Simulation summary

| formula | symmetry | system | theory | remark | result | observed |
|---|---|---|---|---|---|---|
| spinel O$_4$Sc$_2$Zn | - | - | MACE-MPA-0 (machine-learned potential) | - | V/N 12 Å^3/atom | - |
| HfO$_6$PbSr$_2$ | P4/mmm | - | SevenNet-l3i5 (machine-learned potential) | - | E$_{form}$ -2.5 eV per atom | - |
| α-quartz germanium oxide | - | - | r2SCAN | doubtful: it includes the strain energy of another functional's geometry | E$_{form}$ -1.7 eV per atom | formation enthalpy = -551 kJ/mol, or -1.904 eV/atom (hexagonal, 298 K) |
| YScGaN3 | P3m1 | - | GLLB-SC | - | harmonic average of the effective mass of holes over crystal directions 0.710 mₑ | - |
| Sb$_2$S$_3$ (antimony(III) sulfide) | - | two-dimensional (2D) nanosheet, isotropic in-plane strain of +1.6% | revPBE+D3(BJ) | - | strain energy 3.268 meV atom⁻¹; mean in-plane 2D stress (positive = tensile) 0.916 N/m | - |
| S$_4$SnV | P3m1 | - | MACE-MPA-0 (machine-learned potential) | doubtful: it includes the strain energy of another functional's geometry | E$_{form}$ -0.5 eV per atom | - |
| zincblende aluminium phosphide | - | - | LDA | - | V/N 20 Å^3/atom | - |
| alpha-aluminium arsenate | - | - | PW91 | - | calculated bandgap energy 4.1 eV | - |